First-principles data

formula	case	theory	remark	classical capture barrier from the configuration-coordinate curves (electron capture at charge -1) [eV]
m-hafnium oxide	Rh(Hf) center, spin magnetic moments of 0 and 1 μB in charge states -1 and -2, respectively	r²SCAN	the carrier changes its orbital on the way; from an extrapolated curve; such barriers missed their lab check, and real ones can be far lower	0.00